RaCaMgBi2 intermetallic [No. 36] was studied in r2SCAN+rVV10, where its mean Bader charge (Ra) equals 1.32 e, its mean Bader charge (Ca) equals 1.38 e, its mean Bader charge (Mg) equals 1.46 e and its mean Bader charge (Bi) equals -2.08 e.
Within r2SCAN shifted to the HSE06 gap, Cu2TiS3 (copper titanium sulfide) [No. 36] is found to have a refractive index at long wavelengths of 3.35, an electronic permittivity of 11.2, a refractive index at 589 nm of 5.08, a birefringence at long wavelengths of 0.351, a birefringence at 589 nm of 0.692 and an onset of direct absorption at 1 per μm of 1.11 eV.
Within r2SCAN+rVV10, Rb2NaTlBr6 (rubidium sodium thallium bromide) [No. 14] is found to have a mean Bader charge (Rb) of 0.86 e, a mean Bader charge (Na) of 0.87 e, a mean Bader charge (Tl) of 1.18 e and a mean Bader charge (Br) of -0.63 e.
Ni5Cu2SiB2 [No. 127] was studied in r2SCAN, where its colour CIELAB (L*) equals 80, its colour CIELAB (a*) equals 2, its colour CIELAB (b*) equals 9 and its colour CIELAB (C*) equals 9.
Hf3Au4Ge2 (hafnium gold germanide) [No. 189] was studied in r2SCAN, where its interband ε2 (3 eV) equals 22 and its interband ε2 (5 eV) equals 10.
LaY3Ag4 intermetallic [No. 123] was studied in r2SCAN, where its plasma frequency equals 4.24 eV, its rms Fermi velocity equals 5.26 ×10⁵ m/s, its resistivity times mean free path equals 15.2 ×10⁻¹⁶ Ω m², its lowest plasma frequency equals 4.20 eV, its highest plasma frequency equals 4.32 eV and its resistivity times mean free path along best axis equals 15.1 ×10⁻¹⁶ Ω m².
Within HSE06, LaBiO3 (lanthanum bismuth oxide) [No. 62] is found to have a theoretical band gap of 3.9 eV.
Li2Mn2Cl7 (lithium manganese chloride) [No. 12] was studied in HSE06, where its sizes of the largest moments within atomic spheres (Mn) equals 4.09 μB.
AgBi2Se3Cl [No. 11] was studied in r2SCAN+rVV10, where its electron density of states mass equals 0.32 m_e, its effective density of conduction states at 300 K equals 4.5e+18 per cm³, its distance to the next conduction band equals 0.44 eV, its hole mass equals 0.55 m_e, its hole density of states mass equals 2.4 m_e and its effective density of valence states at 300 K equals 9.4e+19 per cm³.
BaCo4InO7 [P1] was studied in r2SCAN+U, where its gap slope with pressure equals -10.1 meV/GPa, its theoretical gap slope with log volume equals 1.33 eV, its theoretical least direct gap slope with log volume equals 1.33 eV, its log moment slope with log volume equals 0.17 and its hydrostatic bulk modulus equals 132 GPa.
LaY2Ga4 intermetallic [No. 71] was studied in r2SCAN, where its width of hyperbolic range equals 0.00 eV and its mean interband ε2 from 800 to 2500 nm equals 25.
Mg6AuZn2 [P-3m1] was studied in r2SCAN, where its colour CIELAB (L*) equals 93, its colour CIELAB (a*) equals 2, its colour CIELAB (b*) equals 0.00 and its colour CIELAB (C*) equals 2.